First-principles data

When Sn₃Pt₂S₁₀ in No. 12 is calculated with SevenNet-0+D3(BJ) (machine-learned potential), the formation energy per atom is -0.49 eV atom⁻¹.
When a two-dimensional crystal of InGaSe₃ in No. 12 (1 layer) is calculated with HSE06+D3(BJ) (remark: doubtful: it includes the strain energy of another functional's geometry), the formation energy per atom is -0.51 eV atom⁻¹.
We ran DFT-LDA on ZrNi2Si2 in I4/mmm (remark: doubtful: it includes the strain energy of another functional's geometry) and found that its formation energy per atom is -0.91 eV atom⁻¹.
When BeHg₃Te₂S₂ in No. 35 is calculated with DFT (PBEsol), the formation energy per atom is -0.25 eV atom⁻¹.
We ran DFT (PBEsol) on Ni₆CoCu₂In₆ in No. 148 and found that its formation energy per atom is -0.01 eV atom⁻¹.
We ran PET-MAD-S 1.6 (machine-learned potential) on VSiGe in No. 153 and found that its formation energy per atom is -0.26 eV atom⁻¹.
When ordered Hf₀.₂₅Zr₀.₂₅Ti₀.₅SSe in No. 12 is calculated with r2SCAN+D3(BJ), the formation energy per atom is -1.55 eV atom⁻¹.
When BaAgBiTe₃ in No. 11 is calculated with PET-OMat-S+D3(BJ) (machine-learned potential), the formation energy per atom is -0.70 eV atom⁻¹.
We ran HSE06 hybrid DFT on BaPtGa in No. 129 (remark: doubtful: it includes the strain energy of another functional's geometry) and found that its formation energy per atom is -0.80 eV atom⁻¹.
When ordered Mg₀.₂₅Cd₀.₅Zn₀.₂₅Te₀.₅S₀.₅ in No. 35 is calculated with DFT-LDA (remark: doubtful: it includes the strain energy of another functional's geometry), the formation energy per atom is -0.65 eV atom⁻¹.
We ran OFR2 on SrIrZn₂ in No. 166 (remark: doubtful: it includes the strain energy of another functional's geometry) and found that its formation energy per atom is -0.30 eV atom⁻¹.
We ran rev-vdW-DF2 on a two-dimensional crystal of 4Ha-tantalum(IV) selenide (1 layer) (remark: doubtful: it includes the strain energy of another functional's geometry) and found that its formation energy per atom is -0.72 eV atom⁻¹.
When Co₂AuSn₄ in No. 166 is calculated with MACE-MPA-0 (machine-learned potential), the formation energy per atom is -0.12 eV atom⁻¹.
When Cu₂ZnSiS₃Se in No. 8 is calculated with r2SCAN+D3(BJ) (remark: doubtful: it includes the strain energy of another functional's geometry), the formation energy per atom is -0.65 eV atom⁻¹.
We ran MACE-MPA-0 (machine-learned potential) on BaCaPt in P4/nmm and found that its formation energy per atom is -0.67 eV atom⁻¹.
When ordered Sr₃As₁.₅P₀.₅ in No. 8 is calculated with DFT (PBEsol), the formation energy per atom is -1.08 eV atom⁻¹.